DFT results

Ga$_2$Ti(001) (space group I4$_1$/amd), d$_{slab}$ = 6.0 Å
functional: vdW-DF-cx
remark: doubtful
density of states within about 0.2 eV of the Fermi energy: 0.488 states/eV per atom

Zn$_2$AgPd$_8$(100) (space group C2/m), d$_{slab}$ = 19.6 Å
functional: DFT (LDA)
density of states within about 0.2 eV of the Fermi energy: 0.838 states/eV per atom